formula	case	theory	remark	log10 of the rate constant of the forward reaction in s⁻¹ (250 °C)
a-Si3N4 surface bearing 4.3 NH2 groups and 4.3 NH groups per nm²	reaction C2H5S2* + H* → ethanedithiol at a full inhibitor layer of 1,2-ethanedithiol (bound by ethanedithiol + NH2* → C2H5S2* + NH3; 3.4 per nm²), A = 1.16 nm² per cell	transition-state theory on rev-vdW-DF2//r2SCAN+rVV10	r2SCAN+rVV10 missed its lab check on layers' densities and losses; a lower path may exist; its edge-sharing tetrahedra may be unusually reactive; one patch of a glass that a learned potential made; the products lie above the transition state; the reference surface relaxed to a lower form; the slab has a lower form; with estimated vibrations	-8.3